crystal & symmetry & case & theory & surface energy [J/m²] \\
\hline
titanium aluminum nitride Ti$_{6}$Al$_{2}$N & I4/mmm & (101) facet & DFT (r2SCAN) & 1.96 \\